First-principles data

monoclinic ZrO₂ (space group P2₁/c), Y_Zr-F_O associate, charge -1, spin 1/2, on the O site with 3 Zr at a mean 2.09 Å, about C1 symmetry, nucleus: Zr with 6 O at 2.09 to 2.30 Å and 1 F at 2.18 Å, with the most spin by PBEsol on HSE06 geometries (remark: hardly checked against measurements for such a metal; much of the isotropic part may be the PAW potential's error; the isotropic part is numerically unsure by about 3 MHz; the orbital term is left out, and may be large; the isotropic part lacks core polarization) → ⁹¹Zr isotropic hyperfine coupling constant 31.7 MHz
ordered Hf₀.₅Zr₀.₅O₂ (space group Pc), Sr_Hf-Si_Hf associate, polar orthorhombic phase, Hf and Zr in alternate (001) planes, charge -1, spin 1/2, about C1 symmetry, nucleus: Zr with 7 O at 2.05 to 2.27 Å, 2.27 Å from the atom with the most spin by r²SCAN on HSE06 geometries (remark: this charge is never the stable one; the isotropic part is numerically unsure by about 3 MHz; the isotropic part lacks core polarization; in a test radical the isotropic part was over 25% off the all-electron value) → ⁹¹Zr isotropic hyperfine coupling constant 9.16 MHz
zircon (ZrSiO₄), N_O-N_O associate, charge +1, spin 1/2, about C1 symmetry, nucleus: Zr with 7 O at 2.10 to 2.29 Å and 1 N at 2.43 Å, 3.3 Å from the atom with the most spin by DD-PBE0 on HSE06 geometries (remark: a lower, rearranged state exists; the isotropic part is numerically unsure by about 3 MHz; the isotropic part lacks core polarization) → ⁹¹Zr isotropic hyperfine coupling constant -27.4 MHz
HfO₂ (space group Pca2₁), Oᵢ-Zr_Hf associate, charge +1, spin 1/2, about C1 symmetry, nucleus: Zr with 8 O at 2.05 to 2.30 Å, part of the defect, 2.2 Å from the atom with the most spin by DD-PBE0 on HSE06 geometries (remark: this charge is never the stable one; the isotropic part is numerically unsure by about 3 MHz; the electron may be partly the host's own; the isotropic part lacks core polarization) → ⁹¹Zr isotropic hyperfine coupling constant 5.01 MHz
2H-AlN, Zr_Al-Hf_Al associate, charge +1, spin 1/2, about C1 symmetry, nucleus: Zr with 4 N at 2.04 to 2.10 Å, part of the defect and with the most spin by hybrid DFT (HSE06) (remark: hardly checked against measurements for such a metal; much of the isotropic part may be the PAW potential's error; the isotropic part is numerically unsure by about 3 MHz; the orbital term is left out, and may be large; the isotropic part lacks core polarization) → ⁹¹Zr isotropic hyperfine coupling constant -15.0 MHz
α-quartz SiO2 (space group P3221), P on Si's site next to Zr on Si's site, charge 0, spin 1/2, about C1 symmetry, nucleus: Zr with 5 O at 1.92 to 2.76 Å, part of the defect, 3.15 Å from the atom with the most spin by PBEsol on HSE06 geometries (remark: this charge is never the stable one; the isotropic part is numerically unsure by about 3 MHz; the isotropic part lacks core polarization) → ⁹¹Zr isotropic hyperfine coupling constant -4.13 MHz